First-principles data

Compound; Case; Method; Remark; Lower limit of log_10[R_uptake(Ru(0001))/R_uptake(SiO2)] at 150 °C; Lower limit of log_10[R_uptake(Ru(0001))/R_uptake(SiO2)] at 250 °C; Lower limit of log_10[R_uptake(Ru(0001))/R_uptake(SiO2)] at 350 °C; Upper bound on log10 of the uptake-rate ratio, Ru(0001) to SiO2, at 150 °C; Upper bound on log10 of the uptake-rate ratio, Ru(0001) to SiO2, at 250 °C; Upper bound on log10 of the uptake-rate ratio, Ru(0001) to SiO2, at 350 °C
clean ruthenium (0001) versus OH-terminated amorphous SiO2 (4.1 OH/nm²); "initial uptake of RuO4 after the inhibitor N,N-dimethylaniline (100 Pa; a layer with a one-molecule gap in each cell wherever it stays), P_prec = 10 Pa"; transition-state theory on rev-vdW-DF2//r2SCAN+rVV10 (no better than guessing on published processes); "this method missed its lab check on sticking probabilities; first steps on ideal surfaces, not a film's selectivity; one patch of a glass that a learned potential made; the limits are for a further step that takes 1 s or no time; the slab has a lower form; this approach missed its lab check on selectivity; uptake on Ru(0001) may be too high"; 12.2; 10.7; 9.6; 24.7; 23.1; 21.9